Computed values

InPbCsBr6 [P312] by DFT-PBEsol -> enthalpy of formation -1.23 eV atom⁻¹
AlGaPt2Zr2 [P-6m2], neutral Ga_Zr defect, 36-atom supercell, referenced to the pure elements by r2SCAN+SOC (remark: doubtful: it includes the strain energy of another functional's geometry) -> E_form 1.55 eV
(010)-oriented Pt3Si surface [C2/m], 3.9 Å thick layer by DFT-r2SCAN -> specific surface energy 1.78 J/m²
Al2Mn2LaC [P4/mmm], neutral Al_i defect, simulation box of 24 atoms by DFT-r2SCAN (remark: doubtful: the cell may not be fully relaxed) -> average DOS within approximately ±0.4 eV of the Fermi level 0.463 states/eV per atom, spin polarization near the Fermi level -3.88 %, total magnetic moment per cell 9.145 μ_B, maximum local spin moment 2.271 μ_B
Al4Ga6P8SbAs [Pm] by DFT-r2SCAN -> effective mass of electrons 0.24 m₀
Al4In2P5Sb [P3m1], neutral In_i defect, simulation box of 36 atoms by SCAN+rVV10 (remark: doubtful) -> total magnetic moment per cell 0.333 μ_B, maximum local spin moment 0.014 μ_B
Zn2Cd3S3Te2 [Cm] by DFT-HSE06 -> calculated largest gap near EF 1.484 eV, calculated highest occupied to lowest unoccupied eigenvalue gap 1.484 eV
CaAlB3O7 [Cmme], Ge substituting for Al, 1 in 4 by DFT-HSE06 -> unit-cell edge length a 7.957 angstrom, b-axis lattice constant 11.75 angstrom, lattice parameter c 4.425 angstrom, mean dopant-site bond length (CN = 6) 2.048 angstrom, relative variation of the volume per atom 1.868 %
Al3AgSc3Ge2 [P-62m] by DFT-PBEsol -> calculated energy gap 0.00 eV
Sn2In5 [C2/m], neutral H_i defect, simulation box of 28 atoms by DFT-PBEsol -> average DOS within approximately ±0.4 eV of the Fermi level 0.473 states/eV per atom
Hf2GaC [P63/mmc], (11-20) surface, 8.1 Å film by DFT-HSE06 -> work function φ 3.11 eV
Hf2TiC2N [P3m1], P_C defect (next to 3 Hf and 3 Ti), 1 out of 8 by DFT-r2SCAN -> substitutional energy 1.07 eV
AgBaF5 [P-1] by vdW-DF2 (remark: doubtful) -> mh* (harmonic average over directions) 6.855 m₀
HfTaSe [P4/nmm], neutral Se interstitial, 24-atom cell, from the pure elements by r2SCAN+D3(BJ) -> E_form 2.30 eV
(110)-oriented Sn3Ir2 surface [C2/c], 10.3 Å thick layer by DFT-r2SCAN -> specific surface energy 1.28 J/m²
(100)-oriented Ga3RhSr surface [I4mm], 10.8 Å thick layer by DFT-HSE06 -> work function φ 3.57 eV